Simulation summary

crystal  case  theory  remark  result
rutile titanium dioxide  Ir_Ti, charge +1, spin 1, about D2h symmetry, nucleus: O with 1 Ir at 1.91 Å and 2 Ti at 2.04 to 2.05 Å, 1.91 Å from the atom with the most spin, mean of 2 alike  HSE06  -  oxygen-17 hyperfine interaction tensor eigenvalue closest to zero -4.77 MHz; principal component of A(¹⁷O) with the second-largest magnitude 9.95 MHz; principal component of A(¹⁷O) with the largest absolute value -20.9 MHz; A_iso^core(¹⁷O) 11.7 MHz
bare (100)-oriented silicon surface with asymmetric dimers in a primitive (2×2) pattern  intact adsorbed Zr(NEtMe)4, coverage 0.42 per nm²  r2SCAN on r2SCAN+rVV10 geometries  partly dissociated, with a bond stretched by over 18%  ΔVL on adsorption with respect to the adsorbate-free substrate -1.03 eV
amorphous Ga-Zn-O with Ga:Zn = 1:1  O atom (bonded to 2 Ga and 1 Zn; 2.95 Å from the defect) at an O vacancy holding one H (charge +1; as H on metal; the missing O was bonded to 1 Ga and 2 Zn; nearest metals Ga at 1.7 Å, Zn at 2.0 Å, Zn at 2.2 Å, Zn at 2.9 Å and Zn at 3.8 Å)  r2SCAN  such values missed their lab check; a learned potential made the glass  nuclear quadrupole coupling constant C_Q of ¹⁷O 4.69 MHz; quadrupolar asymmetry 0.59
gaseous AlFCl  name: chlorofluoroaluminium  G0W0@ωB97X-D3(BJ)//ωB97X-D3(BJ)  not checked against measurements  binding energy of occupied level 7 counted down from the HOMO, degenerate levels counted once 25.3 eV; binding energy of occupied level 8 counted down from the HOMO, degenerate levels counted once 36.1 eV